Computed values

Formula & Space group & Case & Functional & Remark & Result \\
\hline
beta-Ga2O3 & C2/m & vacancy of Ga next to interstitial H, on the Ga site with 4 O neighbours at a mean 1.84 Å, net spin 2 μB at charge 0 and 1 μB at charge -1, in a metastable form at charge 0 & HISS & one charge is never the lowest (negative U); the spin is unsure; the host also self-traps holes; such values missed their lab check & vertical emission energy if radiative (hole capture at charge -1) 0.23 eV; vertical photoionization energy (hole release from charge 0) 3.20 eV \\
m-ZrO2 & - & selenium atom occupying an oxygen lattice site (Se_O), on O bonded to 4 Zr at 2.21 Å on average, magnetization 1 μB per cell at charge +5 and 0 μB per cell at charge +4 & r2SCAN & it has rearranged away from the named sites; one charge is never the lowest (negative U); an unsure charge correction; one charge would lose its carrier to a band; such energies were too low in their lab check & vertical emission energy if radiative (electron capture at charge +5) 3.69 eV \\
4H-SiC & - & ruthenium interstitial (Ru_i), total magnetic moment 1 μB for q = -1 and 0 μB for q = -2 & HSE06 & such energies were too low in their lab check & vertical emission energy if radiative (electron capture at charge -1) 0.11 eV; vertical photoionization energy (electron release from charge -2) 1.20 eV; vertical emission energy if radiative (hole capture at charge -2) 1.94 eV; vertical photoionization energy (hole release from charge -1) 3.03 eV \\
C & Fd-3m & substitutional cobalt dopant (Co_C), total magnetic moment 0 μB for q = +1 and 1 μB for q = 0 & r2SCAN & such energies were too low in their lab check & vertical emission energy if radiative (electron capture at charge +1) 2.52 eV; vertical photoionization energy (electron release from charge 0) 3.00 eV; vertical emission energy if radiative (hole capture at charge 0) 1.36 eV; vertical photoionization energy (hole release from charge +1) 1.84 eV \\
monoclinic HfO2 & P21/c & lutetium atom occupying a hafnium lattice site complexed with an indium atom occupying a hafnium lattice site (Lu_Hf–In_Hf), total magnetic moment 1 μB for q = -1 and 0 μB for q = -2, metastable configuration at q = -2 & r2SCAN & one charge is never the lowest (negative U); the pair isn't bound at some charges; such energies were too low in their lab check & vertical emission energy if radiative (electron capture at charge -1) 3.50 eV \\
w-AlN & - & antimony atom occupying a nitrogen lattice site (Sb_N), total magnetic moment 3 μB for q = +3 and 2 μB for q = +2 & HSE06 & the spin is unsure; such energies were too low in their lab check & vertical emission energy if radiative (electron capture at charge +3) 4.03 eV; vertical photoionization energy (electron release from charge +2) 5.37 eV; vertical emission energy if radiative (hole capture at charge +2) 0.22 eV; vertical photoionization energy (hole release from charge +3) 1.56 eV \\
diamond cubic Si & Fd-3m & interstitial silicon complexed with a substitutional bismuth dopant (Si_i–Bi_Si), total magnetic moment 1 μB for q = +2 and 0 μB for q = +1, metastable configuration at q = +1 & r2SCAN & one charge is never the lowest (negative U); it has rearranged away from the named sites; the pair isn't bound at some charges; such energies were too low in their lab check & vertical emission energy if radiative (electron capture at charge +2) 0.42 eV; vertical photoionization energy (hole release from charge +2) 0.36 eV \\